Simulation summary

With RPBE//rev-vdW-DF2, we obtain for the reaction RhCp(CO)2* → RhCp(CO)* + CO* on Rh(211) precovered with 7.9 O per nm² (1.78 nm² cell) (remark: the layer rearranges into a higher form than its reference, and a lower one may exist; an adsorbate's ring lies on the surface, and has nearly left its metal; the barrier may be too high, as the path starts above the reactants' lowest state; the reactant is unbound in this method, so this means little) an Ea from the adsorbed reactant of 0.64 eV.
Calculations on the reaction Ru(C2H5)Cp(CO)2* → Ru(C2H5)(CO)2* + (Cp)* on Ru(0001) precovered with 7.5 CO per nm² (1.59 nm² cell) with rev-vdW-DF2 (remark: this method missed its lab check on clean surfaces' barriers; DFT didn't follow the whole path) yield an Ea from the adsorbed reactant of 1.68 eV and an apparent activation energy relative to the gas-phase reactant of -0.81 eV.